| Compound | Symmetry | Method | Result |
|---|---|---|---|
| HfZrS<sub>4</sub> | P3m1 | r2SCAN+rVV10 | V/N 22.8 Å^3/atom |
| Ga2InN3 | P-3m1 | PET-MAD-S 1.6 (machine-learned potential) | G<sub>VRH</sub> 117.7 GPa; Young's modulus (Voigt–Reuss–Hill average) 300.3 GPa; elastic stiffness coefficient c<sub>11</sub> 413.0 GPa; elastic stiffness coefficient c<sub>12</sub> 156.7 GPa; elastic stiffness coefficient c<sub>13</sub> 100.3 GPa; elastic stiffness coefficient c<sub>33</sub> 471.4 GPa |